Simulation summary

When L12 TiIr3(311) surface (film 6.9 angstroms in thickness) is calculated with r2SCAN, the electron work function is 4.56 eV.

When the (010) surface of ScAlO3 [P21/m] (11.3 Å film) is calculated with PBEsol, the surface energy γ is 1.56 J/m2.

When CoNi5Ga2 [I4/mmm] is calculated with SCAN (remark: doubtful: it includes the strain energy of another functional's geometry), the enthalpy of formation is -0.24 eV atom⁻¹.

We ran HSE06 on N at the C position (3-fold site) in Y2Cr2C3 [C2/m, No. 12] (on 1 of 12 sublattice sites) and found that its energy of substitution is -1.33 eV.

We ran HSE06+D3 on a 2D sheet of Li2TeCl6 [P-31m, No. 162] (1 monolayer) and found that its ionization energy is 7.88 eV.

We ran PBEsol on Co2Ag3Al3(010) surface [Cm, No. 8] (film 4.3 angstroms in thickness) and found that its density of states within about 0.2 eV of the Fermi energy is 0.701 states/eV per atom, its spin polarization near the Fermi level is -35.34 % and its largest single-site spin moment (m_max) is 1.724 μB.

When MoIr(110) surface [P4/mmm, No. 123] (film 9.7 angstroms in thickness) is calculated with HSE06, the density of states within about 0.2 eV of the Fermi energy is 0.658 states/eV per atom.

We ran HISS+SOC on ScAgTe2 [R3m, No. 160] and found that its calculated electronic band gap is 1.01 eV.